Simulation summary

C on Si's site next to N on C's site in 3C-SiC [F-43m] (3C polytype, charge 0, C3v symmetry) was studied in r2SCAN, where its mean distance from C to 3 C neighbours (for the defect's C) equals 1.575 Å, its mean distance from N to 3 Si neighbours (for the defect's N) equals 1.775 Å and its net spin moment equals 1 μB.